ilmenite-type MnSnO<sub>3</sub>, at 7.5 GPa | revPBE | largest spin moment on one atom 4.516 μB
tetragonal Au<sub>2</sub>Eu<sub>5</sub>Sb [I4/mcm] | PBE+U | formation energy -0.75 eV per atom